Calculated properties

We ran PET-MAD-S 1.6 (machine-learned potential) on NaCu₂VSe₄ in P4̄2m and found that its volume is 27.4 Å³ per atom.
We ran revPBE0 on ScYS3 in R3c and found that its computed band gap is 3.76 eV.